DFT results

Crystal, System, Functional, Remark, O 1s core-level binding energy shift relative to the O average in the defect-free film [eV]
amorphous InGaZnO4 (cooled at 270 K/ps), "O atom (neighbours In at 2.09 Å (which has 3 O), In at 2.20 Å (5 O), In at 2.30 Å (6 O); 3.23 Å from the defect) at an O vacancy (charge 0; the missing O was bonded to 3 In and 1 Ga; nearest metals In at 1.5 Å, In at 2.1 Å, In at 2.4 Å, Ga at 2.8 Å and In at 3.7 Å)", LAK ΔSCF on r2SCAN geometries, not checked against measurements; a learned potential made the glass, -0.84